* α-quartz SiO2(10-10) with 7.6 vicinal silanols per nm², etch step (*O)2SiF2 + Cl2(g) → (*O)SiClF2 + *OCl (Cl2 breaking the Si-O back bond; once the site has reacted with 1 HF), 1.31 nm² cell: r2SCAN+rVV10 (remark: so low a frequency is only rough) lower bound on the transition state's imaginary frequency 110 cm-1